NiTcO5 in C2/c by r2SCAN+U shifted to the HSE06 gap → principal refractive index at 589 nm (9° from a) 2.12, index of refraction along b at a wavelength of 589 nm 2.18, refractive index at 589 nm approximately along c* 2.22
Mo3SCl7 in Cm, no. 8 by r2SCAN+U+rVV10 shifted to the HSE06 gap → index of refraction at 589 nm for light polarized perpendicular to the ab-plane 2.19, principal refractive index at 589 nm (12° from a) 2.33, refractive index n at 12° from [010] (λ = 589 nm) 2.34